DFT results

According to transition-state theory on rev-vdW-DF2//r²SCAN+rVV10 (no better than guessing on published processes), the initial uptake of MoOCl4 with no inhibitor on bare Mo(110) versus amorphous Al2O3 with 7.2 F per nm² (precursor gas at 10 Pa) (remark: this method missed its lab check on sticking probabilities; first steps on ideal surfaces, not a film's selectivity; one patch of a glass that a learned potential made; the limits are for a further step that takes 1 s or no time; the slab has a lower form; this approach missed its lab check on selectivity; uptake on Mo(110) may be too high) has a lower limit of log10 of the uptake rate on Mo(110) over that on fluorinated Al2O3 (250 °C) of 2.1, a lower limit of log10 of the uptake rate on Mo(110) over that on fluorinated Al2O3 (400 °C) of 2.8, a lower limit of log10 of the uptake rate on Mo(110) over that on fluorinated Al2O3 (550 °C) of 3.2, a upper limit of log10 of the uptake rate on Mo(110) over that on fluorinated Al2O3 (250 °C) of 11.0, a upper limit of log10 of the uptake rate on Mo(110) over that on fluorinated Al2O3 (400 °C) of 12.7 and a upper limit of log10 of the uptake rate on Mo(110) over that on fluorinated Al2O3 (550 °C) of 13.7.